Ga2SiSe (space group No. 122), [100], [001] shear strain component = +1.5% | DFT (PBEsol) | onset of strong absorption (10 per μm): 1.684 eV | reflectance at 589 nm: 43.98 % | refractive index at 589 nm: 4.194 | extinction coefficient at 589 nm: 1.724 | refractive index at 193 nm: 1.018 | extinction coefficient at 193 nm: 2.457